Simulation summary

Q: What does LAK on r2SCAN geometries give for an O atom (neighbours Ga at 1.82 Å (which has 4 O), In at 2.02 Å (5 O), Zn at 2.05 Å (4 O); 2.55 Å from the defect) at interstitial H (charge -1; as H on metal; nearest metals Zn at 1.7 Å, In at 2.0 Å, Zn at 2.1 Å, Ga at 2.7 Å and Ga at 3.4 Å) in amorphous InGaZnO4 (cooled at 270 K/ps) (remark: such values missed their lab check; a learned potential made the glass; usually not the lowest form at this charge)?
A: The quadrupole coupling C_Q of ¹⁷O is 5.32 MHz and the field-gradient asymmetry η is 0.24.